Crystal; Space group; Functional; Result
Ti₂TcO₆; C2/m, monoclinic; DFT-r2SCAN; bulk modulus 186 GPa
FeCuAsI; C2/m, monoclinic; r²SCAN+rVV10; volume 20.5 Å³/atom